Q: What does HSE06 give for Zn-site Ru (RuZn) in zinc monoxide (most favourable atomic arrangement for each defect charge) (remark: not checked against measurements)?
A: The (+1/0) charge transition level above the VBM at -1.5% hydrostatic volume change is 2.207 eV, the (+1/0) charge transition level above the VBM at +1.5% hydrostatic volume change is 2.247 eV, the Fermi level above E$_V$ at which the stable charge state changes between +1 and 0, with +2% biaxial strain in the (001) plane is 2.268 eV, the (+1/0) charge transition level above the VBM at -1% strain under uniaxial stress along [100], most favorable defect orientation is 2.195 eV and the (+1/0) charge transition level above the VBM at +1% strain under uniaxial stress along [100], most favorable defect orientation is 2.202 eV.